Computed values

When C10H5ClSe3 (P-1, #2) is calculated with r²SCAN+D3(BJ), the effective mass of electrons is 2.25 mₑ.
We ran r2SCAN meta-GGA on SnGe2SeTe2 (Cm, #8) (+1.5% uniaxial deformation along [010], cell otherwise fixed) and found that its calculated minimum direct energy gap is 0.639 eV.